formula	space group	functional	remark	mixing energy relative to RuSe2 and OsSe2 in the Pa-3 structure [meV/atom]
OsRuSe4	P21/c, monoclinic	DFT (LDA)	doubtful: it includes the strain energy of another functional's geometry	-1.231